Formula & Case & Functional & Remark & Result \\
\hline
ZnF2(110) & ligand transfer F* + SiBr4 → Br* + SiFBr3, which hands Br to a top Zn atom (originally bonded to 5 F), 1.65 nm² cell & r2SCAN+rVV10 & this method missed its lab check on barriers; a more strongly bound state lies off this path & overall barrier (largest rise from any state to a later one, desorption included) 0.70 eV \\
Cl-covered Ta(110) (0.8 Cl atoms per nm² on the terrace) & etch step *TaO + *Cl → TaOCl(g) (the Ta is an adatom, and takes Cl from the terrace), 1.23 nm² supercell & RPBE//r2SCAN+rVV10 & not checked against measurements; its electronic state is in doubt; the open-shell product is less sure & overall barrier (largest rise from any state to a later one, desorption included) 4.57 eV \\
amorphous SiO2 with 4.1 OH per nm² & reaction O-H* + O-SiH2(NHtBu)* → (O)2SiH2* + tBuNH2 (later ligand exchange; following O-H* + SiH2(NHtBu)2 → O-SiH2(NHtBu)* + tBuNH2; the grafted Si is bonded to one O of the surface), 1.45 nm² cell & ωB97M-V//r2SCAN+rVV10 with a CCSD(T) cluster correction & r2SCAN+rVV10 missed its lab check on barriers; may be largely strain; one patch of a glass that a learned potential made; the path ends above the lowest product, and the step's own rise may be far lower & overall barrier (largest rise from any state to a later one, desorption included) 0.79 eV \\
bare Ir(111) surface & reaction F* + SiMe3* → SiMe3F (ligand's removal by a reducing agent's fragment; following SiMe3F → SiMe3* + F*; the grafted Si is bonded to one Ir of the surface), 1.02 nm² supercell & rev-vdW-DF2//r2SCAN+rVV10 & not checked against measurements; a higher saddle may lie on the way; other bonds change too & overall barrier (largest rise from any state to a later one, desorption included) 0.55 eV \\
chlorinated α-Al2O3(0001) with 5.1 terminal Cl/nm² and 5.1 bridging OH/nm² & reaction O-H* + SiH(NMe2)3 → O-SiH(NMe2)2* + HNMe2 (first ligand exchange), 1.37 nm² supercell & HSE06-D3(BJ)//r2SCAN+rVV10 & r2SCAN+rVV10 missed its lab check on barriers; the path ends above the lowest product, and the step's own rise may be far lower & overall barrier (largest rise from any state to a later one, desorption included) 2.88 eV \\
migration of the H atom deeper into Al3Ti at its Al-terminated (110) surface & weakest-bound atom of a 10.0 atoms/nm² H adlayer (7 per supercell), from its preferred adsorption site to its preferred subsurface site in the top 2.15 Å, others still adsorbed & RPBE on rescaled rev-vdW-DF2 geometries & not checked against measurements & overall barrier (without zero-point energy) 0.46 eV \\
near-surface diffusion of atomic N into the Rh(100) slab & weakest-bound atom of a 5.2 atoms/nm² N adlayer (3 per supercell), from its preferred adsorption site to its preferred subsurface site in the top 2.15 Å, others still adsorbed & rev-vdW-DF2 & not checked against measurements & overall barrier (without zero-point energy) 1.50 eV; zero-point correction to the barrier 0.01 eV; rate prefactor (300 °C) 4.2e+12 s⁻¹ \\
out-diffusion of N at the tetragonal MoSi2(110) surface terminated by both Mo and Si & 9.3 N/nm² adlayer (5 per cell), initial state: weakest-bound atom at its most stable site up to 2.15 Å deep, final state: at its most stable surface site, others adsorbed throughout & r2SCAN+rVV10 on rescaled rev-vdW-DF2 geometries & not checked against measurements; the layer reconstructs the surface, and other reconstructions may be lower; a whole plane shifted sideways, so it may depend on the slab's size & overall barrier (without zero-point energy) 2.21 eV \\
H-terminated Si(110) (one H per surface Si atom) & etch step (*Si)(*SiH)2Si• + F2(g) → (*Si)(*SiH)2SiF + F(g) (the dangling bond taking F from F2), cell area 1.25 nm² & r2SCAN+rVV10 & this method missed its lab check on barriers; no saddle was found; other bonds change too; semilocal DFT tends to lower or remove radicals' barriers & overall barrier (largest rise from any state to a later one, desorption included) 3.67 eV \\
InGaZnO4 (amorphous, OH coverage 6.9 nm⁻²) & reaction O-H* + SnMe(NMe2)3 → O-SnMe(NMe2)2* + HNMe2 (first ligand exchange), cell area 1.16 nm² & RPBE//r2SCAN+rVV10 & r2SCAN+rVV10 missed its lab check on barriers; no saddle was found; one patch of a glass that a learned potential made; the barrier from the intact adsorbed state is unknown & overall barrier (largest rise from any state to a later one, desorption included) 0.00 eV \\
diffusion of subsurface F toward the Ni/Si-terminated NiSi(111) surface & in the b < a < c setting, the most weakly bound of 8 F adatoms per cell (10.4 nm⁻²), from its most stable site up to 2.15 Å beneath the surface to its most stable site on the surface, the others remaining adsorbed & r2SCAN+rVV10 on rescaled rev-vdW-DF2 geometries & not checked against measurements; metastable, as a structure with another adatom moved lies lower; the saddle leads to a state with another adatom moved & overall barrier (without zero-point energy) 0.26 eV \\
nitrogen diffusion from below toward the W(100) surface & nitrogen at 1.2 atoms/nm², resurfacing from the most favorable site at most 2.15 Å deep to the most favorable surface site & r2SCAN+rVV10 on rescaled rev-vdW-DF2 geometries & the same calculation in rev-vdW-DF2 missed its lab check & overall barrier (without zero-point energy) 2.22 eV \\
(01-12) facet of InF3 & ligand transfer F* + BBr3 → Br* + BFBr2, which hands Br to a top In atom (originally bonded to 6 F), 1.17 nm² supercell & HSE06-D3(BJ)//r2SCAN+rVV10 & r2SCAN+rVV10 missed its lab check on barriers; a more strongly bound state lies off this path; includes a rearrangement after desorption; no saddle was found & overall barrier (largest rise from any state to a later one, desorption included) 0.43 eV \\
H-terminated InN(0001) & reaction H(g) + H* → H2(g) (abstraction by a radical) at a surface In atom, three out of four top-layer atoms carry H, 1.30 nm² simulation cell & r2SCAN+rVV10 & this method missed its lab check on barriers; its electronic state is in doubt; no saddle was found & overall barrier (largest rise from any state to a later one, desorption included) 0.16 eV \\
fluorinated wurtzite ZnO(10-10), with 11.9 F per nm² & etch step *ZnF + *O + HF(g) + H2O(g) → *ZnF-F + *O-H + H2O(g), where F is shared with Zn and Zn (HF splitting its H-F bond over ZnF and O, with H2O as the proton's relay), at a site with one Zn that starts bonded to O at 1.88, O at 1.93, O at 1.99 and F at 2.05 Å, 1.34 nm² cell & HSE06-D3(BJ)//r2SCAN+rVV10 & not checked against measurements; no saddle was found; the barrier from the intact adsorbed state is unknown; the surface is metastable, as it has a lower form & overall barrier (largest rise from any state to a later one, desorption included) 0.92 eV \\
hydroxylated m-HfO2(001) with 7.6 bridging OH per nm² & reaction O-H* + O-Ti(OiPr)3* → (O)2Ti(OiPr)2* + iPrOH (later ligand exchange; following O-H* + Ti(OiPr)4 → O-Ti(OiPr)3* + iPrOH; the grafted Ti is bonded to two O and one OH of the surface), cell area 1.06 nm² & HSE06-D3(BJ)//r2SCAN+rVV10 & r2SCAN+rVV10 missed its lab check on barriers; the path ends above the lowest product, and the step's own rise may be far lower & overall barrier (largest rise from any state to a later one, desorption included) 1.62 eV \\
outward diffusion of N at the Ru(10-10) surface & the most weakly bound atom of an adsorbed layer of 10.1 N atoms/nm² (7 per cell), with the others left on the surface, from its most stable site up to 2.15 Å deep to that on the surface & BEEF-vdW on rescaled rev-vdW-DF2 geometries & not checked against measurements; metastable, as a structure with another adatom moved lies lower; the saddle leads to a state with another adatom moved & overall barrier (without zero-point energy) 0.33 eV \\
outward migration of atomic boron at the aluminum-terminated (100) surface of NiAl & boron at 1.5 atoms per nm², moving from its lowest energy minimum at depths of 2.15 to 4.3 Å to its lowest at depths up to 2.15 Å & BEEF-vdW on rescaled rev-vdW-DF2 geometries & not checked against measurements; run without spin, though it may be magnetic; a lower route may have been missed & overall barrier (without zero-point energy) 0.23 eV \\
outward diffusion of H at the Pd(111) surface & the most weakly bound atom of an adsorbed layer of 10.1 H atoms/nm² (6 per cell), with the others left on the surface, from its most stable site 2.15 to 4.3 Å deep to that up to 2.15 Å deep & RPBE on rescaled rev-vdW-DF2 geometries & not checked against measurements & overall barrier (without zero-point energy) 0.12 eV \\
α-AlF3(01-12) with an added AlF3 monomer & ligand transfer F* + NbCl5 → Cl* + NbFCl4, which hands Cl to the added Al atom (originally bonded to 5 F), 1.92 nm² supercell & HSE06-D3(BJ)//r2SCAN+rVV10 & r2SCAN+rVV10 missed its lab check on barriers; a higher saddle may lie on the way; a lower path may exist; a more strongly bound state lies off this path; the barrier may be largely the molecule's release from another site & overall barrier (largest rise from any state to a later one, desorption included) 1.83 eV \\
diffusion of subsurface N toward the Al/Ir-terminated IrAl(110) surface & 5.9 N/nm² adlayer (3 per cell), initial state: weakest-bound atom at its most stable site up to 2.15 Å deep, final state: at its most stable surface site, others adsorbed throughout & BEEF-vdW on rescaled rev-vdW-DF2 geometries & not checked against measurements; the layer reconstructs the surface, and other reconstructions may be lower; a lower route may have been missed; the saddle leads to a state with another adatom moved & overall barrier (without zero-point energy) 0.66 eV \\
outward diffusion of F at the Co/Si-terminated CoSi2(110) surface & the most weakly bound atom of an adsorbed layer of 4.9 F atoms/nm² (4 per cell), with the others left on the surface, from its most stable site 2.15 to 4.3 Å deep to that up to 2.15 Å deep & BEEF-vdW on rescaled rev-vdW-DF2 geometries & not checked against measurements; metastable, as a structure with another adatom moved lies lower & overall barrier (without zero-point energy) 0.84 eV \\
fluorinated bixbyite In2O3(111) with 3.4 F/nm² & ligand transfer F* + AlCl(CH3)2 → CH3* + AlFCl(CH3), which hands CH3 to a top In atom (originally bonded to 3 O and 3 F; already with 2 CH3 in place of as many F; already 2.7 Å from its original site), 1.78 nm² supercell & rev-vdW-DF2//r2SCAN+rVV10 & r2SCAN+rVV10 missed its lab check on barriers; other bonds change too; the barrier may be largely the molecule's release from another site; the reagent may bind far more strongly at the surface's O & overall barrier (largest rise from any state to a later one, desorption included) 2.00 eV \\
in-diffusion of F at Si/Ti-terminated C54-TiSi2(131) & axes a < b < c, the most weakly bound atom of an adsorbed layer of 9.5 F atoms/nm² (7 per cell), with the others left on the surface, from its most stable site on the surface to that up to 2.15 Å deep & rev-vdW-DF2 & not checked against measurements; metastable, as a structure with a displaced host atom lies lower; the saddle leads to a state with another adatom moved & overall barrier (without zero-point energy) 3.15 eV \\
(100)-oriented ZrN with a clean surface & etch step *Zr + *NH2 + HF(g) → *Zr-F + NH3(g) (HF turning NH2 into NH3; once the site has reacted with 2 HF), 1.36 nm² supercell & rev-vdW-DF2//r2SCAN+rVV10 & not checked against measurements; a better way to the gas may need less & overall barrier (largest rise from any state to a later one, desorption included) 1.62 eV \\
bare rutile SnO2(110) & etch step *Sn + *OH + HCl(g) → *Sn-Cl + H2O(g) (HCl turning OH into H2O; once the site has reacted with 1 HCl), 1.29 nm² cell & HSE06-D3(BJ)//r2SCAN+rVV10 & not checked against measurements; a better way to the gas may need less; no saddle was found; sensitive to the slab's thickness & overall barrier (largest rise from any state to a later one, desorption included) 2.09 eV \\
inward S diffusion step at the CoAl(110) surface terminated by Al and Co & S coverage 1.5 nm⁻², inward, lowest-energy surface site → lowest-energy site at 2.15–4.3 Å depth & RPBE on rescaled rev-vdW-DF2 geometries & not checked against measurements; the saddle leads to a state with a displaced host atom & overall barrier (without zero-point energy) 7.57 eV \\
m-WO3(001), clean surface & etch step *W + *OH + HCl(g) → *W-Cl + H2O(g) (HCl turning OH into H2O; once the site has reacted with 1 HCl), 1.08 nm² supercell & RPBE//r2SCAN+rVV10 & not checked against measurements; a better way to the gas may need less; no saddle was found; the barrier from the intact adsorbed state is unknown & overall barrier (largest rise from any state to a later one, desorption included) 1.79 eV \\
AlOF in the amorphous phase & ligand transfer F* + SiHCl(CH3)2 → H* + SiFCl(CH3)2, which hands H to a top Al atom (originally bonded to 4 F and 2 O), 1.39 nm² supercell & ωB97M-V//r2SCAN+rVV10 & r2SCAN+rVV10 missed its lab check on barriers; a lower path may exist; includes a rearrangement after desorption; one site of one small amorphous model; the barrier may be largely the molecule's release from another site; the starting site has a lower form & overall barrier (largest rise from any state to a later one, desorption included) 1.86 eV \\
β-Si3N4(0001) with 6.0 Si-H and 6.0 NH per nm² & etch step (*N)2(*NH)SiH + HF(g) + NH3(g) → (*N)(*NH)SiHF + *NH + NH3(g) (HF breaking the Si-N back bond (to *N), with NH3 as the proton's relay), 1.50 nm² cell & HSE06-D3(BJ)//r2SCAN+rVV10 & r2SCAN+rVV10 missed its lab check on barriers; a better way to the gas may need less & overall barrier (largest rise from any state to a later one, desorption included) 1.16 eV \\
outward diffusion of F at the Mo(111) surface & the most weakly bound atom of an adsorbed layer of 9.7 F atoms/nm² (5 per cell), with the others left on the surface, from its most stable site 2.15 to 4.3 Å deep to that up to 2.15 Å deep & rev-vdW-DF2 & not checked against measurements; metastable, as a structure with another adatom moved lies lower & overall barrier (without zero-point energy) 0.25 eV; zero-point correction to the barrier -0.03 eV; rate prefactor (300 °C) 8.3e+12 s⁻¹ \\
hydroxylated h-La2O3(0001) with 10.0 OH/nm² & reaction O-H* + Hf(NMe2)4 → O-Hf(NMe2)3* + HNMe2 (first ligand exchange), 1.20 nm² supercell & r2SCAN+rVV10 & this method missed its lab check on barriers; the path ends above the lowest product, and the step's own rise may be far lower & overall barrier (largest rise from any state to a later one, desorption included) 0.60 eV \\